Calculated properties

| compound | case | theory | ΔBE(Mg 2p3/2) vs. the substrate peak [eV] | initial-state Mg 2p3/2 chemical shift referenced to the substrate signal [eV] | screening component of the substrate-referenced magnesium 2p3/2 binding-energy shift [eV] |
|---|---|---|---|---|---|
| bare MgO (100) substrate | surface Mg atom (bonded to 5 O, and to O of the adsorbate; level with the adsorbate-free surface's top heavy atom; one of 2 alike) beside intact adsorbed H2O2, adsorbed at a surface density of 0.71 × 10¹⁴ per cm² | r2SCAN ΔSCF on r2SCAN+rVV10 geometries | 0.84 | 0.60 | 0.24 |